We ran PBEsol on a tellurium-on-chlorine substitution in a sheet of HfS2Cl2 (1 out of 12) and found that its substitution energy E_sub is 2.9 eV.
When the (010) surface of MgCdS2 (space group Pna21) (8.1 Å film) is calculated with HSE12 (remark: doubtful: it includes the strain energy of another functional's geometry), the surface energy is 0.5 J m⁻².
We ran rev-vdW-DF2+U on NbMoO4 (space group I-4m2) and found that its average DOS within approximately ±0.4 eV of the Fermi level is 0.278 states/eV per atom.
We ran PBEsol on N substituting for S (site 5 of 8) in Mg3Zn5S8 (space group P3m1) (1 in 24) (remark: doubtful) and found that its net μ_spin per cell is 0.421 μB and its largest local magnetic moment (spin contribution) is 0.200 μB.
When Co2PtCu2 (space group C2/m) is calculated with PBEsol+DMFT, the maximum dynamically screened moment of a d shell in the paramagnetic state is 1.268 μB and the max. d-shell μ_inst is 1.756 μB.
When a neutral copper antisite on the rhodium site in MoRh2Cu (space group I4/mmm) (supercell size: 32 atoms, reference: pure elements) is calculated with PBEsol, the defect formation enthalpy ΔHf is 0.7 eV.
We ran r2SCAN on Hf2Ti2CN3 (space group P4/mmm) and found that its a is 4.413 Å and its unit cell dimension c is 4.432 Å.
When Sc3As2S(10-10) (space group P-3m1) (13.1 Å thick film) is calculated with HSE06, the average DOS within approximately ±0.2 eV of the Fermi level is 0.390 states/eV per atom.
We ran r2SCAN on Ti2S3 (space group P-31c) and found that its average DOS within approximately ±0.4 eV of the Fermi level is 0.605 states/eV per atom.
When Si5Ge3SnC (space group Cm) is calculated with PET-OMAD-S (machine-learned potential), the atomic volume is 20 Å³/atom.
When a neutral vacant silver site (site 2 of 7) in AuAg12Sn3 (space group Amm2) (calculated in a cell of 32 atoms) is calculated with HISS, the average DOS within approximately ±0.4 eV of the Fermi level is 0.253 states/eV per atom.
When TmZnSn2(101) (space group P4/nmm) (4.0 Å thick film) is calculated with PBEsol, the mean distance to the closest neighbouring atom is 2.830 Å, the film thickness measured between the outermost atomic centers is 2.708 Å and the minimum distance between any two atoms is 2.730 Å.
We ran PBEsol+DMFT on Ni2AuIn (space group Fm-3m) and found that its maximum dynamically screened moment of a d shell in the paramagnetic state is 0.100 μB, its max. d-shell μ_inst is 0.966 μB and its quasiparticle mass renormalisation is 1.503.
When a platinum-on-rhodium substitution (site 2 of 2) in NbRh (space group Pmma) (1 out of 12) is calculated with r2SCAN+rVV10, the average DOS within approximately ±0.4 eV of the Fermi level is 0.820 states/eV per atom.
When the (110) surface of TiVRuSn (space group F-43m) (4.4 Å film) is calculated with r2SCAN+D3(BJ), the average DOS within approximately ±0.2 eV of the Fermi level is 0.595 states/eV per atom, the spin polarization near the Fermi level is 59.87 % and the largest local magnetic moment (spin contribution) is 2.381 μB.
We ran r2SCAN on Ru4NiAl5 (space group P4/mmm) and found that its formation energy from the elements is -0.7 eV/atom.
We ran HSE06 on MoCo2Ni (space group Fmmm) and found that its bulk elastic modulus is 285 GPa.
When filled beta-Mn-type Mo3Pd2N(001) (6.8 Å thick film) is calculated with r2SCAN+SOC, the E_vac − EF is 4.4 eV.
We ran r2SCAN on a lanthanum-on-strontium substitution in SrCa2Ga2 (space group I4/mmm) (1 out of 5) and found that its a is 4.845 Å, its unit cell dimension c is 13.04 Å, its mean distance between the dopant and its 16 nearest neighbours is 3.819 Å and its per-atom volume change ΔV/V0 is -1.493 %.
When a hafnium-on-barium substitution in BaLaTi2O6 (space group P4/mmm) (1 out of 4) is calculated with MACE-MPA-0 (machine-learned potential), the substitution energy E_sub is 4.1 eV.
When the (010) surface of Cs2LiSb (space group Cmcm) (8.7 Å film) is calculated with PBEsol, the VBM depth below vacuum is 1.6 eV.
When La2InGa(110) (space group P4/mmm) (8.0 Å thick film) is calculated with optB88-vdW (remark: doubtful: it includes the strain energy of another functional's geometry), the surface energy is 1.0 J m⁻².
When Mg2CdHg2Te5 (space group C222) is calculated with PBEsol, the energy relative to the composition-weighted average of Mg2Cd3Te5 and Mg2Hg3Te5 in their I-4m2 forms is 1.682 meV atom⁻¹.
When Ti5PdSb2 (space group I4/mcm) is calculated with r2SCAN, the atomic volume is 18 Å³/atom.
We ran PBEsol on RbCrVCl6(11-20) (space group P312) (6.2 Å thick film) and found that its net magnetization is 0.7 μB per atom.
We ran r2SCAN on a neutral vacant tellurium site (5-fold site) in YTe2 (space group P4/nmm) (calculated in a cell of 24 atoms) and found that its avg. 1NN radial relaxation around the defect (+ outward, − inward) is 0.184 Å and its maximum displacement of a host atom from its unrelaxed position is 0.197 Å.
We ran r2SCAN on the (10-10) surface of CsMgI3 (space group P63/mmc) (21.1 Å film) and found that its surface energy is 0.1 J m⁻².
We ran r2SCAN on BaSr2PbO5 (space group P-42m) (remark: doubtful) and found that its directionally averaged hole effective mass (harmonic mean) is 1.394 m₀.
We ran PBEsol on a nickel-on-palladium substitution (site 2 of 5) in MnPd11 (space group Immm) (1 out of 33) (remark: not the ground state) and found that its average DOS within approximately ±0.4 eV of the Fermi level is 1.436 states/eV per atom, its spin polarization near the Fermi level is 3.10 %, its net μ_spin per cell is 17.47 μB and its largest local magnetic moment (spin contribution) is 3.893 μB.
We ran rVV10+U on S substituting for As in La2PdZnAs2O2 (space group P-4m2) (1 in 8) and found that its average DOS within approximately ±0.4 eV of the Fermi level is 0.315 states/eV per atom.
When ZrCuSn(11-20) (space group P-6m2) (4.4 Å thick film) is calculated with PBEsol, the surface energy is 1.5 J m⁻².
When a neutral Bi interstitial in Mg2RhBiO6 (space group R3) (40-atom cell) is calculated with r2SCAN, the computed max. energy gap near EF is 1.020 eV and the computed energy gap between occupied and unoccupied states is 0.000 eV.